DFT results

## amorphous HfO2 with 6.7 OH per nm², inhibitor layer of CF3C2H4SH (bound by CF3C2H4SH + OH* → C3H4SF3* + H2O), 1.19 nm² cell
HSE06-D3(BJ)//r2SCAN+rVV10 results
remark: r2SCAN+rVV10 missed its lab check on layers' densities and losses; one patch of a glass that a learned potential made
reaction energy per added molecule from 0 to 0.8 per nm²: -0.44 eV

## clean distorted cubic-phase TaN(100), inhibitor layer of trimethoxy(propyl)silane (bound by Si(nPr)(OMe)3 → SiC6H15O3* + ½ H2), 1.54 nm² cell
optB88-vdW//r2SCAN+rVV10 results
remark: r2SCAN+rVV10 missed its lab check on layers' densities and losses; its electronic state is in doubt
reaction energy per added molecule from 0 to 0.6 per nm²: -2.70 eV

## 0.50 ML O/W(110) in the (2×1) phase (3-fold hollow sites), inhibitor layer of aniline (bound by aniline → C6H6N* + ½ H2), 1.70 nm² cell
rev-vdW-DF2//r2SCAN+rVV10 results
remark: r2SCAN+rVV10 missed its lab check on layers' densities and losses
reaction energy per added molecule from 0 to 0.6 per nm²: -1.18 eV

## clean TiN (100) facet, inhibitor layer of benzaldehyde (bound by benzaldehyde → benzaldehyde*), 1.78 nm² cell
r2SCAN+rVV10 results
remark: this method missed its lab check on layers' densities and losses
reaction energy per added molecule from 0 to 0.6 per nm²: -2.06 eV

## clean (10-10) facet of Ru, inhibitor layer of (dimethylamino)trimethylsilane (bound by SiMe3(NMe2) → SiC5H14N* + ½ H2), 0.92 nm² cell
optB88-vdW//r2SCAN+rVV10 results
remark: r2SCAN+rVV10 missed its lab check on layers' densities and losses; its electronic state is in doubt
reaction energy per added molecule from 0 to 1.1 per nm²: -1.42 eV

## clean (110) facet of Mo, inhibitor layer of (dimethylamino)dimethyl(3,3,3-trifluoropropyl)silane (bound by SiMe2(C2H4CF3)(NMe2) → SiC7H15NF3* + ½ H2), 1.54 nm² cell
RPBE//r2SCAN+rVV10 results
remark: r2SCAN+rVV10 missed its lab check on layers' densities and losses
reaction energy per added molecule from 0 to 0.7 per nm²: 0.52 eV